Calculated properties

Task: estimate the optB88-vdW//rev-vdW-DF2 result for the reaction Ir(acac)(CO)2* → Ir(CO)2* + acac* on Ir(111) precovered with 11.2 Al per nm² (1.61 nm² cell, acac: acetylacetonate) (remark: the same calculation in rev-vdW-DF2 missed its lab check on clean surfaces' barriers; the surface itself rearranges; the layer rearranges into a higher form than its reference, and a lower one may exist; the search may have missed a lower arrangement of the layer; no saddle was found on the path; it binds differently on the clean surface).
Answer: energy of the proposed path's top less that on the clean surface, both relative to the gas -2.26 eV